Calculated properties

single Ir adatom on 3% biaxially tensile-strained Cu(111)
functional: PBEsol
remark: the same calculation in r2SCAN+rVV10 missed its lab check on metal adatoms; functionals disagree on its spin
adsorption energy referenced to the isolated gas-phase atom (negative if bound): -4.937 eV

a single Ru adatom on two layers of pseudomorphic Cu on Ir(111)
functional: RPBE
remark: the same calculation in r2SCAN+rVV10 missed its lab check on metal adatoms; the adatom is metastable, as it's lower once it enters or rearranges the surface; it's partly embedded in the top layer; the added element's arrangement is assumed
adsorption energy referenced to the isolated gas-phase atom (negative if bound): -2.910 eV

individual W atom on the (111) surface of Pd
functional: RPBE
remark: the same calculation in r2SCAN+rVV10 missed its lab check on metal adatoms; the program warned about an electronic state; the slab's magnetism may be an artefact
adsorption energy referenced to the isolated gas-phase atom (negative if bound): -4.876 eV

single Ir adatom on 4H-SiC(0001), with one H on each top Si atom
functional: r2SCAN+rVV10
remark: this method missed its lab check on metal adatoms; the adatom is metastable, as it's lower once it enters or rearranges the surface; it has partly or wholly broken a bond of the surface
adsorption energy referenced to the isolated gas-phase atom (negative if bound): -4.221 eV

single copper adatom on the (111) surface of rhodium with quarter-monolayer carbon coverage
functional: RPBE
remark: the same calculation in r2SCAN+rVV10 missed its lab check on metal adatoms; the added element's arrangement is assumed
adsorption energy referenced to the isolated gas-phase atom (negative if bound): -2.660 eV

single molybdenum adatom on the (0001) surface of ruthenium with quarter-monolayer oxygen coverage
functional: PBEsol
remark: the same calculation in r2SCAN+rVV10 missed its lab check on metal adatoms; the adatom is metastable, as it's lower once it enters or rearranges the surface; the added element's arrangement is assumed
adsorption energy referenced to the isolated gas-phase atom (negative if bound): -6.201 eV

isolated Nb adatom on graphene
functional: rev-vdW-DF2
remark: the same calculation in r2SCAN+rVV10 missed its lab check on metal adatoms; functionals disagree on its spin
adsorption energy referenced to the isolated gas-phase atom (negative if bound): -1.672 eV

single Ag atom adsorbed on a two-monolayer pseudomorphic Ag film on W(110)
functional: RPBE
remark: the same calculation in r2SCAN+rVV10 missed its lab check on metal adatoms; the added element's arrangement is assumed
adsorption energy referenced to the isolated gas-phase atom (negative if bound): -1.674 eV